| formula | space group | system | theory | remark | result |
|---|---|---|---|---|---|
| KTe2Tl | I4/mcm | Sb incorporated on the Te sublattice, 1-in-16 replacement | r2SCAN meta-GGA | - | net spin magnetisation per cell 1 μB; maximum atom-resolved spin moment 0.442 μB |
| stannite Cu2HgSiTe4 | I-42m | Bi substituting for Hg, 1 in 5 | rev-vdW-DF2 | doubtful | net spin magnetisation per cell 0.380 μB; maximum atom-resolved spin moment 0.076 μB |
| InK2O4Sc | P2/m | N incorporated on the O sublattice (next to 2 In and 1 Sc), 1-in-16 replacement | r2SCAN+rVV10 | - | net spin magnetisation per cell 1 μB; maximum atom-resolved spin moment 0.726 μB |
| wolframite-type GaO4Ta | - | Ag incorporated on the Ga sublattice, 1-in-4 replacement | LMBJ | - | net spin magnetisation per cell 2 μB; maximum atom-resolved spin moment 0.846 μB |
| BGe5N8 | P1 | small pair separation | r2SCAN+D3(BJ)-ATM | doubtful | net spin magnetisation per cell 0.500 μB; maximum atom-resolved spin moment 0.586 μB |
| NbV3O8 | Pm | neutral V vacancy (site 1 of 3), 24-atom cell | HISS | - | net spin magnetisation per cell 3 μB; maximum atom-resolved spin moment 0.799 μB |
| Al2BiLaO6 | R3 | Ti incorporated on the Bi sublattice, 1-in-4 replacement | PBEsol+SOC | - | net spin magnetisation per cell 0.990 μB; maximum atom-resolved spin moment 0.838 μB; largest orbital moment magnitude on any atom 0.077 μB |
| ScSb3Se6 | Cm | neutral Sb vacancy (site 1 of 3), 30-atom cell | DFT-LDA | doubtful | net spin magnetisation per cell 0.010 μB; maximum atom-resolved spin moment 0.001 μB |
| HfS2Se2Sn | P3m1 | Sb incorporated on the Sn sublattice (next to 6 Se), 1-in-8 replacement | rev-vdW-DF2 | doubtful: the moment doesn't fit the electron count, so bands are partly filled on this k-mesh | net spin magnetisation per cell 0.678 μB; maximum atom-resolved spin moment 0.086 μB |
| Ge3O8Ti | P2/m | neutral vacancy on the Ge sublattice (site 1 of 2), 48 atoms/cell | SCAN | doubtful: the moment doesn't fit the electron count, so bands are partly filled on this k-mesh | net spin magnetisation per cell 3.568 μB; maximum atom-resolved spin moment 0.691 μB |
| Ba2GaInO5 | Ima2 | Zn incorporated on the Ga sublattice, 1-in-4 replacement | r2SCAN meta-GGA | doubtful: the moment doesn't fit the electron count, so bands are partly filled on this k-mesh | net spin magnetisation per cell 0.778 μB; maximum atom-resolved spin moment 0.142 μB |
| wattersite (CrHg5O6) | - | Ag incorporated on the Hg sublattice (site 1 of 3), 1-in-10 replacement | Hartree-Fock | - | net spin magnetisation per cell 1 μB; maximum atom-resolved spin moment 0.730 μB |